Computed values

CuSnP2 (I-42d) was studied in PBE, where its lattice constant a equals 5.555 Å, its lattice constant c equals 11.20 Å, its density equals 4.691 g/cm³, its mean distance to the nearest neighbour equals 2.351 Å and its shortest distance between two atoms equals 2.281 Å.

Within PBE+D3(BJ), a neutral Hg interstitial (Hg$_\text{i}$) in hexagonal HgO (P3$_{1}$21) (supercell of 24 atoms, under oxygen-rich conditions) is found to have a formation energy of 3.19 eV.

Within LDA, the (001) surface plane of BaSi (Cmcm) (thickness t = 16.4 Å) is found to have a density of states at the Fermi level of 0.448 states/eV per atom.

Within PBE, Hg$_{3}$CdSTe$_{3}$ (Pmm2) is found to have a formation energy of -0.21 eV per atom.

Within r²SCAN, ZnMg$_{2}$Si$_{3}$N$_{6}$ (Cm) is found to have a calculated smallest direct gap of 1.807 eV.

The (100) surface plane of NiIrGe$_{2}$ (Pmn2$_{1}$) (thickness t = 3.6 Å) was studied in r²SCAN, where its work function equals 4.83 eV.

The (110) surface plane of CsCl-type TlI (thickness t = 8.9 Å) was studied in r²SCAN, where its mean distance to the nearest neighbour equals 3.600 Å, its distance between the film's outermost nuclei equals 5.942 Å and its shortest distance between two atoms equals 3.548 Å.

A neutral Li interstitial defect (Li$_\text{i}$) in willemite-II Si$_{3}$N$_{4}$ (I$\bar{4}$3d) (relative to the pure elements, supercell of 28 atoms) was studied in SevenNet-l3i5 (machine-learned potential), where its formation energy equals 2.56 eV.